Calculated properties

LiMgIrSn (F-43m) was studied in PET-OMAD-S (machine-learned potential), where its polycrystalline longitudinal elastic wave velocity vl equals 4.272 km/s, its S-wave velocity of the polycrystalline material equals 2.210 km/s and its ΘD (elastic) equals 292.4 K.

Within HSE03, ScCo2Pb (Fm-3m) (remark: doubtful) is found to have a polycrystalline longitudinal elastic wave velocity vl of 4.066 km/s, a S-wave velocity of the polycrystalline material of 2.306 km/s and a ΘD (elastic) of 295.8 K.

Within PBEsol, InAl5P6 (C222) is found to have a polycrystalline longitudinal elastic wave velocity vl of 7.032 km/s, a S-wave velocity of the polycrystalline material of 3.886 km/s and a ΘD (elastic) of 465.9 K.

Within PBEsol, PdPt5Sn2 (I4/mmm) is found to have a polycrystalline longitudinal elastic wave velocity vl of 4.318 km/s, a S-wave velocity of the polycrystalline material of 2.057 km/s and a ΘD (elastic) of 273.4 K.